| formula | symmetry | method | remark | result |
|---|---|---|---|---|
| monolayer BiOCl on Ag(110) | - | r2SCAN+rVV10 | - | change of vacuum level on adding the sheet 0.089 eV |
| La3Ge3Cl2 | C2/m | r2SCAN + SOC | The undoped crystal's own electrons and holes change the coefficient by 10 μV/K or more up to 10²¹ per cm³ at 300 K, up to 10²¹ at 600 K and up to 10²¹ at 900 K, and the second set's often at heavier doping and lower temperature too. Those values, of which some even have their sign reversed, hang on the overlap, and on giving electrons and holes the same relaxation time. r2SCAN can close a real gap. HSE06 gives these bands no gap | undoped Seebeck coefficient (third, 300 K) 1 μV/K; undoped Seebeck coefficient (third, 600 K) 0 μV/K; undoped Seebeck coefficient (third, 900 K) -2 μV/K |